When Ruddlesden-Popper Sr5Ti4O13 with 1 Sr replaced by Pb per 2 formula units (zero-stress geometry, space group P1, axes taken from the ideal Ruddlesden-Popper cell, a ≤ b) is calculated with PBEsol on r2SCAN+rVV10 geometries (remark: not checked against measurements), the ⟨Z*aa⟩ of Ti is 7.18 e, the average Born effective charge of Ti along the b axis is 7.04 e, the average dynamical effective charge of titanium in the c direction is 6.55 e, the ⟨Z*aa⟩ of O is -3.21 e, the average Born effective charge of O along the b axis is -3.16 e and the average dynamical effective charge of oxygen in the c direction is -3.08 e. When perovskite SrTiO3 with 4 Ca for Sr in 8 formula units (one quasi-random cell, (111) film clamped to the lattice of SrRuO3, space group P1, pseudocubic axes a ≤ b ≤ c) is calculated with PBEsol on r2SCAN+rVV10 geometries (remark: not checked against measurements), the ⟨Z*aa⟩ of Ti is 6.78 e, the average Born effective charge of Ti along the b axis is 6.67 e, the average dynamical effective charge of titanium in the c direction is 5.77 e, the ⟨Z*aa⟩ of O is -3.10 e, the average Born effective charge of O along the b axis is -3.07 e and the average dynamical effective charge of oxygen in the c direction is -2.78 e. When perovskite BaTiO3 with 1 Na for Ba and 1 Ta for Ti in 8 formula units (one quasi-random cell, stress-free, space group Cm, pseudocubic axes a ≤ b ≤ c) is calculated with PBEsol on r2SCAN+rVV10 geometries (remark: not checked against measurements), the ⟨Z*aa⟩ of Ti is 6.25 e, the average Born effective charge of Ti along the b axis is 6.25 e, the average dynamical effective charge of titanium in the c direction is 6.21 e, the ⟨Z*aa⟩ of Ta is 7.90 e, the average Born effective charge of Ta along the b axis is 7.90 e and the average dynamical effective charge of tantalum in the c direction is 7.84 e. When rutile-phase TiO2 containing 2 Sc in place of Ti and 1 vacant O site per 24 formula units (lowest-energy configuration found, relaxed to zero stress, space group P1, parent rutile axes with a ≤ b) is calculated with PBEsol on r2SCAN+rVV10 geometries (remark: not checked against measurements), the ⟨Z*aa⟩ of Ti is 5.87 e, the average Born effective charge of Ti along the b axis is 5.85 e, the average dynamical effective charge of titanium in the c direction is 7.16 e, the ⟨Z*aa⟩ of Sc is 4.32 e, the average Born effective charge of Sc along the b axis is 4.39 e and the average dynamical effective charge of scandium in the c direction is 5.11 e.